First-principles data

K2Zn2O3 [P21/c]
functional: DFT-r2SCAN
hole polaron level depth (ε$_{pol}$ − E$_{VBM}$): 0.81 eV
hole self-trapping energy: 0.166 eV

LiGeBO$_{4}$ [I$\bar{4}$]
functional: DFT-r2SCAN
hole polaron level depth (ε$_{pol}$ − E$_{VBM}$): 2.49 eV
hole self-trapping energy: 1.03 eV

NaOCN [R3m]
functional: DFT-r2SCAN
hole polaron level depth (ε$_{pol}$ − E$_{VBM}$): 2.23 eV
hole self-trapping energy: 0.682 eV

Sc$_{6}$TeO$_{12}$ [R$\bar{3}$]
functional: DFT-r2SCAN
hole polaron level depth (ε$_{pol}$ − E$_{VBM}$): 1.92 eV
hole self-trapping energy: 0.67 eV
O-centered hole polaron level depth: 1.92 eV

calcite CaCO$_{3}$ [R$\bar{3}$c]
functional: r2SCAN+rVV10
hole polaron level depth (ε$_{pol}$ − E$_{VBM}$): 2.07 eV
hole self-trapping energy: 0.89 eV

PbGaO(BO3) [Pnma]
functional: DFT-r2SCAN
hole polaron level depth (ε$_{pol}$ − E$_{VBM}$): 1.01 eV
hole self-trapping energy: 0.275 eV

Se2O5 [P21/c]
functional: r2SCAN+rVV10
hole polaron level depth (ε$_{pol}$ − E$_{VBM}$): 2.14 eV
hole self-trapping energy: 0.737 eV

SrIn2O4 [Pnma]
functional: DFT-r2SCAN
hole polaron level depth (ε$_{pol}$ − E$_{VBM}$): 1.36 eV
hole self-trapping energy: 0.471 eV

K$_{2}$ZnSb(SH)S$_{3}$ [P$\bar{1}$]
functional: DFT-r2SCAN
hole polaron level depth (ε$_{pol}$ − E$_{VBM}$): 0.93 eV
hole self-trapping energy: 0.25 eV

Al$_{11}$O$_{15}$N [P1]
functional: DFT-r2SCAN
hole polaron level depth (ε$_{pol}$ − E$_{VBM}$): 2.61 eV
hole self-trapping energy: 1.186 eV

CdSeO$_{3}$ [Pnma]
functional: r2SCAN+rVV10
hole polaron level depth (ε$_{pol}$ − E$_{VBM}$): 1.34 eV
hole self-trapping energy: 0.466 eV

BaAl$_{2}$Sb$_{2}$O$_{7}$ [R32]
functional: r2SCAN+rVV10
hole polaron level depth (ε$_{pol}$ − E$_{VBM}$): 2.05 eV
hole self-trapping energy: 0.659 eV

K$_{3}$(SH)S [P2$_{1}$/c]
functional: r2SCAN+rVV10
hole polaron level depth (ε$_{pol}$ − E$_{VBM}$): 0.88 eV
hole self-trapping energy: 0.387 eV

PbB$_{4}$O$_{7}$ [Pmn2$_{1}$]
functional: DFT-r2SCAN
hole polaron level depth (ε$_{pol}$ − E$_{VBM}$): 1.71 eV
hole self-trapping energy: 0.31 eV

Ba$_{2}$Bi$_{2}$O$_{5}$ [P2$_{1}$/m]
functional: DFT-r2SCAN
hole polaron level depth (ε$_{pol}$ − E$_{VBM}$): 1.94 eV
hole self-trapping energy: 0.46 eV

Na$_{2}$Nb$_{4}$O$_{11}$ [Cc]
functional: DFT-r2SCAN
hole polaron level depth (ε$_{pol}$ − E$_{VBM}$): 1.90 eV
hole self-trapping energy: 0.65 eV
O-centered hole polaron level depth: 1.90 eV

Li$_{3}$TlCl$_{6}$ [R3]
functional: DFT-r2SCAN
hole polaron level depth (ε$_{pol}$ − E$_{VBM}$): 2.77 eV
hole self-trapping energy: 0.942 eV

dolomite-type CaSn(BO$_{3}$)$_{2}$
functional: DFT-r2SCAN
hole polaron level depth (ε$_{pol}$ − E$_{VBM}$): 2.01 eV
hole self-trapping energy: 0.74 eV

AgCO2 [P21/c]
functional: DFT-r2SCAN
hole polaron level depth (ε$_{pol}$ − E$_{VBM}$): 0.85 eV
hole self-trapping energy: 0.327 eV

orthorhombic LaYO$_{3}$ [Pnma]
functional: DFT-r2SCAN
hole polaron level depth (ε$_{pol}$ − E$_{VBM}$): 1.52 eV
hole self-trapping energy: 0.435 eV

Ca2La2MgTi3O12 [P1]
functional: DFT-r2SCAN
hole polaron level depth (ε$_{pol}$ − E$_{VBM}$): 1.79 eV
hole self-trapping energy: 0.62 eV

Ba$_{4}$Nb$_{2}$O$_{9}$ [P6$_{3}$/m]
functional: DFT-r2SCAN
hole polaron level depth (ε$_{pol}$ − E$_{VBM}$): 2.40 eV
hole self-trapping energy: 0.896 eV

Cs$_{2}$CaH$_{4}$ [I4/mmm]
functional: DFT-r2SCAN
hole polaron level depth (ε$_{pol}$ − E$_{VBM}$): 3.40 eV
hole self-trapping energy: 0.77 eV

Na$_{3}$InS$_{3}$ [C2/c]
functional: r2SCAN+rVV10
hole polaron level depth (ε$_{pol}$ − E$_{VBM}$): 1.15 eV
hole self-trapping energy: 0.342 eV

Sr$_{3}$Ga$_{3}$N$_{5}$ [P$\bar{1}$]
functional: DFT-r2SCAN
hole polaron level depth (ε$_{pol}$ − E$_{VBM}$): 0.48 eV
hole self-trapping energy: 0.083 eV

gamma-Ba$_{4}$Ta$_{2}$O$_{9}$ [P6$_{3}$/m]
functional: DFT-r2SCAN
hole polaron level depth (ε$_{pol}$ − E$_{VBM}$): 2.38 eV
hole self-trapping energy: 0.88 eV
O-centered hole polaron level depth: 2.38 eV

KLaSiS$_{4}$ [P2$_{1}$]
functional: DFT-r2SCAN
hole polaron level depth (ε$_{pol}$ − E$_{VBM}$): 1.62 eV
hole self-trapping energy: 0.41 eV

Na$_{2}$Zn$_{2}$O$_{3}$ [P4$_{3}$2$_{1}$2]
functional: DFT-r2SCAN
hole polaron level depth (ε$_{pol}$ − E$_{VBM}$): 0.63 eV
hole self-trapping energy: 0.199 eV

CO2 [R-3c]
functional: r2SCAN+rVV10
hole polaron level depth (ε$_{pol}$ − E$_{VBM}$): 0.69 eV
hole self-trapping energy: 0.112 eV

Ag$_{2}$PbP$_{2}$O$_{7}$ [P$\bar{1}$]
functional: DFT-r2SCAN
hole polaron level depth (ε$_{pol}$ − E$_{VBM}$): 2.32 eV
hole self-trapping energy: 1.00 eV

Ba$_{3}$In$_{2}$O$_{6}$ [I4/mmm]
functional: DFT-r2SCAN
hole polaron level depth (ε$_{pol}$ − E$_{VBM}$): 0.84 eV
hole self-trapping energy: 0.18 eV

AlGeO$_{3}$ [P$\bar{3}$1m]
functional: DFT-r2SCAN
hole polaron level depth (ε$_{pol}$ − E$_{VBM}$): 1.15 eV
hole self-trapping energy: 0.23 eV
O-centered hole polaron level depth: 0.00 eV